When the dissociative attachment process e + RuCl2(CO)2 → Cl⁻ + RuCl(CO)2 in the gas phase is calculated with B2GP-PLYP-D3(BJ)//ωB97X-D3(BJ) (remark: not checked against measurements), the E_th (thermochemical, 0 K) is -0.70 eV.
When the etch step (*O)2SiCl2 + HF(g) → (*O)SiCl2F + *OH (HF breaking the Si-O back bond; once the site has reacted with 1 HCl) on amorphous SiO2 with 4.1 OH per nm² (at the Si that starts bonded to O at 1.60, O at 1.61, Cl at 2.02 and Cl at 2.04 Å, whose 1.61 Å bond breaks, 1.45 nm² cell) is calculated with HSE06-D3(BJ)//r2SCAN+rVV10 with a ωB97M-V cluster correction (remark: not checked against measurements; one patch of a glass that a learned potential made; one site of one small amorphous model; the surface is metastable, as it has a lower form), the adsorption energy of the pre-reaction complex (negative if exothermic) is -0.63 eV and the relative energy of the product (separated reactants = 0) is -0.65 eV.
When gaseous Sn(OAc)2 is calculated with PBE0-D3(BJ), the total dipole moment is 0.91 D, the HOMO level is -7.22 eV, the computed HOMO/LUMO gap, ΔE_H-L is 6.21 eV, the E_ZPE is 269.1 kJ mol⁻¹, the standard-state entropy at 298 K is 444 J/(mol K) and the wavenumber of the strongest IR-active mode in the harmonic approximation is 1502 cm⁻¹.
We ran DFT-LDA on an α-In2Se3-type monolayer of In2S3 in its polar form (the polar form is taken with its fourfold metal below and sixfold above, doped by two symmetric gates, carriers at 300 K, atoms held fixed) (remark: not checked against measurements; rough if the carriers fill a light pocket) and found that its Fermi level relative to the valence band maximum at a hole density of 10×10¹³ cm⁻² is -25 meV, its Fermi level relative to the valence band maximum at a hole density of 3×10¹³ cm⁻² is 19 meV, its Fermi level relative to the valence band maximum at a hole density of 1×10¹³ cm⁻² is 51 meV, its μ − E_CBM at an areal electron density of 1×10¹³ cm⁻² is 91 meV and its μ − E_CBM at an areal electron density of 3×10¹³ cm⁻² is 273 meV.
We ran rev-vdW-DF2//r2SCAN+rVV10 on TiCl4 on GaN(0001) carrying F at a 3:4 ratio to the top Ga atoms (coverage 0.95 per nm², intact) (remark: not checked against measurements; partly dissociated, with a bond stretched by over 18%; the slab has an unscreened polarization field; a bond of the surface opens) and found that its adsorption energy (negative if bound) is -1.93 eV.
When gaseous PbOF⁺ (singlet, cation of: fluorooxolead) is calculated with ωB97X-D3(BJ) (remark: a ground state's spin is unsure), the charge on the Pb atom from Hirshfeld population analysis (HPA) is 1.18 e, the charge on the O atom from Hirshfeld population analysis (HPA) is -0.16 e and the charge on the F atom from Hirshfeld population analysis (HPA) is -0.02 e.
When Br⁻ formation from gas-phase CaBr by electron attachment with loss of atomic Ca is calculated with r2SCAN-D4//ωB97X-D3(BJ) (remark: not checked against measurements), the E_th (thermochemical, 0 K) is 0.66 eV.
We ran DFT (r2SCAN) on polar orthorhombic (Pca21) Hf0.5Zr0.5O2 with Y on 6.25% of the cation sites and F on 3.12% of the anion sites (stress-free, one quasi-random Hf15Zr15Y2O62F2 cell, uniform polarization reversal with oxygen crossing the cation planes, through Pbcm) (remark: the same calculation in r2SCAN+rVV10 missed its lab check; real films switch at far lower fields) and found that its E_c (intrinsic, max. path slope, forward) is 15.9 MV/cm and its homogeneous-switching coercive field from the path's steepest slope, backward is 15.9 MV/cm.